DFT results

* L12 PtAu₃ (space group Pm-3m): DFT (PBE) ΔH_mix from the Fm-3m end members Pt and Au 36.05 meV/atom